PBEsol ΔSCF on r2SCAN+rVV10 geometries gives a surface O atom (bonded to H and 2 La, and to Ti of the adsorbate; 0.1 Å above the adsorbate-free surface's top heavy atom) beside the adsorbed product of the step O-Ti(NMe2)3* + H2O → O-Ti(NMe2)2(OH)* + HNMe2 (earlier: Ti(NMe2)4 binds at O-H and loses NMe2 as HNMe2) on La2O3(0001) (hexagonal, hydroxylated, 10.0 OH/nm²) (coverage 0.83 per nm²) (remark: its lab check passed, but had no case like this; one of several forms of this termination; the surface is metastable, as it has a lower form; the product may have lower forms; a little less sure, as it converged slowly) an E_B(O 1s) (adsorbate-free surface E_vac = 0, calibrated to one experimental line) of 534.66 eV.
r2SCAN ΔSCF on r2SCAN+rVV10 geometries predicts that a surface O atom (bonded to 2 Zr, and to Si of the adsorbate; 0.1 Å above the adsorbate-free surface's top heavy atom) beside intact adsorbed SiF4 on clean (-111)-oriented monoclinic ZrO2 surface (coverage 0.75 per nm²) (remark: its lab check passed, but had no case like this; at best metastable, as a reacted form is lower) has an E_B(O 1s) (adsorbate-free surface E_vac = 0, calibrated to one experimental line) of 536.02 eV, an O 1s chemical shift referenced to the substrate's own O 1s line of 0.87 eV, an initial-state contribution to the substrate-referenced oxygen 1s binding-energy shift of -0.09 eV and a final-state relaxation term in BE(O 1s) − BE(substrate O 1s) of 0.96 eV.
PBEsol ΔSCF on r2SCAN+rVV10 geometries gives a surface O atom (bonded to Si, and to Si of the adsorbate; 0.3 Å below the adsorbate-free surface's top heavy atom) beside the adsorbed product of the step O-SiH3* + H2O2 → O-SiH2(OOH)* + H2 (earlier: SiH3(NiPr2) binds at O-H and loses NiPr2 as HNiPr2) on α-cristobalite SiO2(101) with 4.9 single silanols per nm² (coverage 0.61 per nm²) (remark: its lab check passed, but had no case like this; the product may have lower forms) an E_B(O 1s) (adsorbate-free surface E_vac = 0, calibrated to one experimental line) of 538.03 eV and an O 1s chemical shift referenced to the substrate's own O 1s line of 0.08 eV.
PBEsol ΔSCF on r2SCAN+rVV10 geometries gives a surface O atom (bonded to H and Hf, and to Al of the adsorbate; donating an H bond to O; level with the adsorbate-free surface's top heavy atom) beside intact adsorbed Al(NMe2)3 on hydroxylated monoclinic HfO2(-111), with 2.3 terminal OH and 2.3 bridging OH per nm² (coverage 0.76 per nm²) (remark: its lab check passed, but had no case like this) an E_B(O 1s) (adsorbate-free surface E_vac = 0, calibrated to one experimental line) of 537.01 eV and an O 1s chemical shift referenced to the substrate's own O 1s line of 1.67 eV.